Calculated properties

Q: What does SevenNet-l3i5 (machine-learned potential) give for ZnCdS2 (Pm)?
A: The mixing enthalpy with respect to R3m CdS and R3m ZnS is 10.82 meV per atom.